Calculated properties

Formula, Space group, System, Method, Remark, Result
amorphous SiO₂ with a surface OH density of 4.1 nm⁻², -, "reaction (O)2GaMe* + H2O → (O)2Ga(OH)* + CH4 (co-reactant's ligand exchange; following O-H* + GaMe3 → O-GaMe2* + CH4 and then O-H* + O-GaMe2* → (O)2GaMe* + CH4; the grafted Ga is bonded to two O of the surface), 1.45 nm² cell", HSE06-D3(BJ)//r²SCAN+rVV10 with a ωB97M-V cluster correction, not checked against measurements; one patch of a glass that a learned potential made, initial-state adsorption energy ΔE_ads (negative if energetically favourable) -1.02 eV; energy of the separated products relative to the separated reactants -0.50 eV; relative energy of the adsorbed product state before desorption (separated reactants = 0) -0.67 eV; energy cost of releasing the product molecule from the surface into the gas phase 0.17 eV
Hacac(ads) → acac(ads) + H(ads) on CoSi₂(110) with mixed Co/Si termination, -, "Hacac: acetylacetone (enol), acac: acetylacetonate", optB88-vdW//rev-vdW-DF2, not checked against measurements, ΔE_rxn (species adsorbed separately) -0.46 eV
the gas-phase ion-pair formation e⁻ + Hf(SiH3)(NMe2)3 → Hf(NMe2)3⁺ + SiH3⁻ + e⁻, -, -, B2GP-PLYP-D3(BJ)//ωB97X-D3(BJ), not checked against measurements, thermochemical threshold at 0 K 7.11 eV
C on Si's site near the interface of nitrided SiO2 on the polar faces of 4H-SiC, -, "1.9 Å into the amorphous SiO2 from interface 2, the C face, (000-1), of 4H-SiC against nitrided SiO2, at a site bonded to 4 O, Fermi level at the VBM of 4H-SiC, against graphite and Si", DFT (r2SCAN), one site in one model; not checked against measurements, defect formation energy E_f for q = +2 6.47 eV; defect formation energy E_f for q = +1 6.31 eV; defect formation energy E_f for q = 0 6.46 eV
gaseous NbI, -, name: niobium monoiodide, G0W0@ωB97X-D3(BJ)//ωB97X-D3(BJ), not checked against measurements, "negative of the energy of occupied level 1 relative to vacuum, counted from the highest, degenerate levels grouped 7.2 eV; negative of the energy of occupied level 2 relative to vacuum, counted from the highest, degenerate levels grouped 7.3 eV; negative of the energy of occupied level 3 relative to vacuum, counted from the highest, degenerate levels grouped 7.6 eV; negative of the energy of occupied level 4 relative to vacuum, counted from the highest, degenerate levels grouped 7.8 eV; negative of the energy of occupied level 5 relative to vacuum, counted from the highest, degenerate levels grouped 9.4 eV; negative of the energy of occupied level 6 relative to vacuum, counted from the highest, degenerate levels grouped 9.8 eV"
AlN, "P6₃mc, #186", "ordered alloy formed by replacing 1 out of every 8 Al atoms with C, wurtzite structure, neutral Al7CN8 cell of symmetry Cm, in shear on (10-10) along [-12-10], other stresses relaxed", DFT (r2SCAN), "the cell distorts with no load, and only one orientation of that was followed", shear component of the Cauchy stress at an imposed shear strain of 1.4% 1.48 GPa; shear component of the Cauchy stress at an imposed shear strain of 3.5% 3.67 GPa; shear component of the Cauchy stress at an imposed shear strain of 7% 7.09 GPa; shear component of the Cauchy stress at an imposed shear strain of 10.5% 10.1 GPa; shear component of the Cauchy stress at an imposed shear strain of 14% 12.5 GPa; shear component of the Cauchy stress at an imposed shear strain of 17.5% 14.0 GPa
CH₂OH* → HCHO* + H* on Rh(100), -, -, harmonic transition-state theory on RPBE//rev-vdW-DF2, -, "decadic logarithm of the forward rate coefficient in s⁻¹ at 200 °C 7.9; decadic logarithm of the forward rate coefficient in s⁻¹ at 300 °C 8.8; decadic logarithm of the forward rate coefficient in s⁻¹ at 400 °C 9.4; common logarithm of the rate constant of the back reaction in s⁻¹ per site, at 300 °C and unit coverages 5.3"
monoclinic (P21/c) Hf0.5Zr0.5O2 with Mg on 6.25% of the cation sites and W on 6.25% of the cation sites, -, "stress-free, one quasi-random Hf14Zr14Mg2W2O64 cell", r²SCAN+rVV10, not checked against measurements, "Hill bulk modulus, B_H 173 GPa; shear modulus (Voigt–Reuss–Hill average) 91 GPa"
"hydroxylated monoclinic (1̄11) HfO₂ with surface densities of 2.3 × 10¹⁴ cm⁻² terminal OH, 2.3 × 10¹⁴ cm⁻² bridging OH and 2.3 × 10¹⁴ cm⁻² H₂O", -, "Xe atom (no bond to the surface) of reacted XeF2 (split into Xe (with no bond to the surface) and 2 × F (on Hf)), coverage 0.76 per nm²", PBEsol ΔSCF on r²SCAN+rVV10 geometries, "its lab check passed, but had no case like this; other products may be lower", "Xe 3d5/2 core-level binding energy (CLBE, from the surface's pre-adsorption vacuum level, aligned to one measured peak) 675.52 eV"
ZrHfO₄, "P1̄, #2", "Crᵢ defect, an ordered alloy", DD-RSH-CAM, a lower state may be missing; less sure for a partly filled d or f shell; a charge may not be stable; the carriers may be the host's own; this method missed its lab check, (-/3-) defect level above the top of the valence band 6.52 eV; (-/3-) defect level below the bottom of the conduction band 0.00 eV
Ru(0001) (clean surface), -, "ordered monolayer of the amine C10H6F17N (R-NH2 → RNH2*, R = 1H,1H,2H,2H-perfluorodecyl), 2.65 molecules per nm², 1 per cell", BEEF-vdW on rev-vdW-DF2 geometries, not checked against measurements, reaction energy per molecule relative to the uncoated surface and gas-phase molecules (negative = favorable) -1.73 eV; work function Φ of the uncoated substrate 5.24 eV
GaInZnO₄, "R3m, #160", "Ce_Ga defect, ordered model, charge +1, no free-carrier scattering, 1e20 defects/cm³, averaged over directions", HSE06 (partly with r²SCAN force constants) + T-matrix and Boltzmann transport, "the same calculation in r2SCAN missed its lab check on dopants that give free carriers; the defect's scattering is probably a little low; the real, disordered material conducts heat much less well", 200 K lattice thermal conductivity 31.3 W/m-K; 400 K lattice thermal conductivity 14.4 W/m-K; 600 K lattice thermal conductivity 9.45 W/m-K
Ni on the Al site at the Σ3 (111)[11̄0] symmetric tilt grain boundary of CsCl-type RuAl, -, 6.49 solute atoms per nm², DFT (LDA), the functionals differ on the solute's moment, local magnetic moment on the Ni solute 0.00 μ_B
glassy Ga₂O₃, -, "O atom (bonded to 3 Ga; 3.24 Å from the defect) at an O vacancy (charge +2; the missing O was bonded to 3 Ga; nearest metals Ga at 2.4 Å, Ga at 2.5 Å, Ga at 2.7 Å, Ga at 3.1 Å and Ga at 3.7 Å)", HSE06 on r²SCAN geometries, such values missed their lab check; a learned potential made the glass; includes a lasting rearrangement of the glass, ¹⁷O QCC (C_Q) 6.14 MHz
ZrC, "Fm3̄m, #225", "Mg_Zr defect, rich limits set by the pure elements or spontaneous vacancies, ignoring other compounds", PBEsol on r²SCAN geometries, not checked against measurements, heat of solution of bulk magnesium at the Zr-rich limit 3.79 eV; heat of solution of bulk magnesium at the C-rich limit 2.82 eV
HfSiO₄, "I4₁/amd, #141", "(Al_Si + F_O) complex, charge -1, spin 1/2, about Cs symmetry, nucleus: O with 1 Si at 1.63 Å and 2 Hf at 2.11 to 2.25 Å, 4.35 Å from the atom with the most spin, mean of 2 alike", hybrid DFT (HSE06), "this charge is never the stable one; the sign means little, as η is near 1", oxygen-17 quadrupole coupling constant (QCC) -2.82 MHz; asymmetry parameter of the electric-field-gradient (EFG) tensor 0.92
the reaction Ni(EtCp)2(g) + Si2H6(g) → NiSi2(s) + EtCpH(g) + cyclo[C(CHCH3)CHCHCHCH](g) + 3 H2(g), -, EtCpH: 1-ethylcyclopentadiene, rev-vdW-DF2, "this method missed its lab check, putting depositions too far uphill", "ΔE_rxn (electronic) -1.28 eV; ΔG_rxn (200 °C, each gas at 1 bar) -3.12 eV; ΔG_rxn (300 °C, each gas at 1 bar) -3.46 eV; ΔG_rxn (400 °C, each gas at 1 bar) -3.81 eV"
a-InZnO (In:Zn = 1:3), -, "O atom (bonded to 4 Zn; 2.87 Å from the defect) at interstitial H (charge -1; as H on metal; nearest metals Zn at 1.6 Å, In at 1.9 Å, Zn at 2.4 Å, Zn at 3.1 Å and Zn at 3.4 Å)", DFT (r2SCAN), such values missed their lab check; a learned potential made the glass; usually not the lowest form at this charge, ¹⁷O QCC (C_Q) 3.05 MHz; EFG tensor asymmetry 0.13
4H-SiC, "P6₃mc, #186", "(Mg_Si + V_Si) complex, on the quasi-cubic site of Si and the quasi-cubic site of Si, net spin 0 μB at charge 0 and 1 μB at charge -1, in a metastable form at charge -1", DFT (r2SCAN), the same atoms are lower as another defect; the spin is unsure; may be a broken-symmetry spin state; such values missed their lab check, "reorganization energy in charge state 0, from the optimized geometry of charge state -1 0.35 eV; S_HR in charge state 0, from the geometry of charge state -1 5.3; effective phonon energy ħΩ in charge state 0, along the 0/-1 configuration coordinate 57 meV; reorganization energy in charge state -1, from the optimized geometry of charge state 0 0.31 eV; S_HR in charge state -1, from the geometry of charge state 0 4.8; effective phonon energy ħΩ in charge state -1, along the 0/-1 configuration coordinate 54 meV"
"NH₂/H-terminated Si(100)-(2×1) (one of each per dimer, all NH₂ on the same side of the dimer row)", -, "reaction N-H* + SiH2(NEt2)2 → N-SiH2(NEt2)* + HNEt2 (first ligand exchange), 1.18 nm² cell", RPBE//r²SCAN+rVV10, r2SCAN+rVV10 missed its lab check on barriers; a higher saddle may lie on the way; crowded by its periodic images, transition-state energy above the adsorbed reactants 1.36 eV; ΔE_TS (vs. separated reactants) 1.73 eV; overall energy barrier including desorption (largest rise from any state to a subsequent one) 1.73 eV
a-SiOCN containing 11 at.% H (Si₄₀O₄₀N₁₈C₁₀H₁₄ cell), -, "reaction Si-C + CH3OH → Si-OCH3 + H-C of one molecule with one Si-C bond, at one 1.86 Å bond picked as typical, with the attacked Si bonded to 2 O, 1 N and 1 C, and the leaving C to 2 H and 2 Si at angles of 109°, 110° and 112° to the bond", rev-vdW-DF2 on r²SCAN+rVV10 geometries, not checked against measurements; the glass is a bond-switching model, energy of the unreacted molecule adjacent to the bond vs. the isolated molecule and guest-free glass -0.80 eV
a-InGaO (In:Ga = 2:1), -, "O atom (bonded to 4 In; 3.98 Å from the defect) at interstitial H (charge +1; as a hydroxyl; nearest metals In at 2.3 Å, In at 2.5 Å, In at 2.8 Å, In at 2.8 Å and In at 2.8 Å)", LAK on r²SCAN geometries, such values missed their lab check; a learned potential made the glass, ¹⁷O QCC (C_Q) 1.09 MHz
W(110) with half a monolayer of O adsorbed at three-fold hollows in a (2×1) pattern, -, "C atom (in C2H6Al; bonded to 3 H and Al; one of 2 alike) of the adsorbed product of the step AlMe3 → AlMe2* + Me*, coverage 0.88 per nm²", PBEsol ΔSCF on r²SCAN+rVV10 geometries, "its lab check passed, but had no case like this; the product may have lower forms", "C 1s binding energy (referenced to the Fermi level, calibrated to one measured line) 283.27 eV"
"bare Si0.5Ge0.5(100), with buckled dimers (p(2×2))", -, "C atom (in C8H13Pt; bonded to H and 2 C; C-C 1.37 to 1.45 Å) of reacted Pt(MeCp)Me3 (split into C8H13Pt (on Ge and Si) and CH3 (on Si)), coverage 0.82 per nm²", HSE06 ΔSCF on r²SCAN+rVV10 geometries, "its lab check passed, but had no case like this; one random arrangement of the alloy; other products may be lower; less sure, as electrons probably drifted into a level that the hole pulls down", "C 1s core-level binding energy (CLBE, from the surface's pre-adsorption vacuum level, aligned to one measured peak) 289.37 eV"